Computed values

DFT-r2SCAN gives Ca2AuZn4Si3 (P-4m2) an imaginary dielectric function ε2 (interband only) at 3 eV of 22 and an imaginary dielectric function ε2 (interband only) at 5 eV of 7.3. DFT-r2SCAN predicts that CaIr3Si7 (R-3c, #167) has a mean atoms-in-molecules (AIM) basin volume for Ca of 11.6 Å^3, a mean atoms-in-molecules (AIM) basin volume for Ir of 22.2 Å^3 and a mean atoms-in-molecules (AIM) basin volume for Si of 12.6 Å^3. DFT-r2SCAN gives CrFeGe2 (P21, #4) a bulk modulus B0 of 148 GPa. r²SCAN+U predicts that CaBiFe2O6 (I4mm) has an electric field gradient Vzz at Ca of 1.43 ×10²¹ V/m², an electric field gradient asymmetry η at the calcium nucleus of 0.00, an unsigned quadrupole coupling constant (QCC) of Ca of 1.41 MHz, a Ca NQR frequency ν_NQR (highest line) of 0.303 MHz, an electric field gradient Vzz at Bi of -28.1 ×10²¹ V/m² and an electric field gradient asymmetry η at the bismuth nucleus of 0.00. r²SCAN+rVV10 predicts that Ra4SbBr4 (C2/m) has a hyperbolic bandwidth of 0.23 eV and a mean ε2 over 800–2500 nm (interband only, no Drude term) of 2.0. DFT-r2SCAN predicts that AgCrTiS4 (P2/m, #10) has a net spin moment of 0.0 μB/atom. r²SCAN+rVV10 predicts that C18H24F12N8NiP2 (P-1) has a closest C–H contact distance of 1.08 Å, a closest C–N contact distance of 1.35 Å, a closest P–F contact distance of 1.60 Å and a closest Ni–C contact distance of 1.88 Å. r²SCAN+U+rVV10 gives KNaFe2I8 (C2/m) a ΔHf of -0.7 eV/atom. DFT-r2SCAN predicts that Ti3Nb2Si4 (P21/c, #14) has a Si–Si nearest-neighbor distance of 2.36 Å, a closest Ti–Si contact distance of 2.46 Å and a closest Nb–Si contact distance of 2.66 Å. DFT-r2SCAN predicts that Na3PuV2S6 (C2/m, #12) has an effective electron mass at 7° to the a direction of 10 m0, an effective electron mass in the b direction of 14 m0 and an electron effective mass in a direction tilted 7 degrees from the perpendicular to the ab plane of 39 m0. DFT-r2SCAN gives CaY5Al3 (P63/mcm) an average net Bader charge per Ca atom of 1.15 e, an average net Bader charge per Y atom of 1.20 e and an average net Bader charge per Al atom of -2.39 e. r²SCAN+rVV10 gives C15H10KNO5 (P21, #4) an elastic constant C44 of 5.1 GPa, an elastic constant C55 of 16.4 GPa, an elastic constant C66 of 5.6 GPa, an elastic constant C15 of -4.7 GPa, an elastic constant C25 of -2.3 GPa and an elastic constant C35 of -5.7 GPa. DFT-r2SCAN gives Zr2Pd2Bi (P4/mbm, #127) an electric field gradient Vzz at Zr of -8.28 ×10²¹ V/m², an electric field gradient asymmetry η at the zirconium nucleus of 0.82, an unsigned quadrupole coupling constant (QCC) of Zr of 35.2 MHz, a Zr NQR frequency ν_NQR (highest line) of 9.60 MHz, an electric field gradient Vzz at Pd of 5.12 ×10²¹ V/m² and an electric field gradient asymmetry η at the palladium nucleus of 0.62. DFT-r2SCAN predicts that K2PaWO6 (Fm-3m, #225) has a closest W–O contact distance of 1.96 Å, a closest Pa–O contact distance of 2.19 Å and a closest K–O contact distance of 2.94 Å. DFT-r2SCAN gives CaAgSn3 (Cm, #8) an unscreened Drude plasma energy of 5.06 eV, a lowest of the three principal unscreened plasma energies of 2.08 eV, an energy of the lowest plasmon mode of 11.73 eV, a Q_LSP (−ε′/ε″) at 633 nm of 0.00, a solar-weighted absorptance of an optically thick sample of 38 % and a visible transmittance T_vis at a film thickness of 10 nm of 20 %. DFT-r2SCAN gives YMg2Ge (P4/mmm, #123) a plasma frequency of 5.17 eV, a root mean square (RMS) electron velocity on the Fermi surface of 8.38 ×10⁵ m/s, a ρ·λ of 15.8 ×10⁻¹⁶ Ω m², a lowest plasma frequency ωp of 4.82 eV, a largest principal plasma frequency of 5.33 eV and a product of bulk resistivity and mean free path (ρ0λ) along the optimal axis of 15.1 ×10⁻¹⁶ Ω m². DFT-r2SCAN predicts that ordered TiNiCuIn0.5Al0.5 (P-4m2, #115) has a PDOS(EF) of titanium 3d orbitals per eV per atom of Ti of 0.97, a PDOS(EF) of nickel 3d orbitals per eV per atom of Ni of 0.42, a PDOS(EF) of copper 3d orbitals per eV per atom of Cu of 0.15, a PDOS(EF) of indium 5s orbitals per eV per atom of In of 0.011, a PDOS(EF) of indium 5p orbitals per eV per atom of In of 0.17 and a PDOS(EF) of aluminum 3p orbitals per eV per atom of Al of 0.28. r²SCAN+rVV10 gives RbLaUS4 (Imma) a net spin moment of 0.0 μB/atom. DFT-r2SCAN gives LuFe4B (P6/mmm, #191) a plasma frequency of 3.45 eV, a root mean square (RMS) electron velocity on the Fermi surface of 4.06 ×10⁵ m/s, a ρ·λ of 19.1 ×10⁻¹⁶ Ω m², a lowest plasma frequency ωp of 2.78 eV, a largest principal plasma frequency of 4.50 eV and a product of bulk resistivity and mean free path (ρ0λ) along the optimal axis of 14.1 ×10⁻¹⁶ Ω m². DFT-r2SCAN gives Mg2Ga5Al2 (P-1, #2) a mean atoms-in-molecules (AIM) basin volume for Mg of 6.6 Å^3, a mean atoms-in-molecules (AIM) basin volume for Ga of 25.2 Å^3 and a mean atoms-in-molecules (AIM) basin volume for Al of 14.9 Å^3. r²SCAN+rVV10 predicts that Cs2MgGeBr6 (Fm-3m) has an electron band mass of 0.34 m0. r²SCAN+rVV10 predicts that LiCdInBr4 (P21/m, #11) has a volume per atom of 29 Å³/atom. DFT-r2SCAN gives CsMgVO4 (P21/m, #11) an energy separation ΔE to the next valence band of 0.03 eV. DFT-r2SCAN predicts that Y12Al7As (I4/mcm, #140) has a density of states at the Fermi level of 0.44 per eV per atom.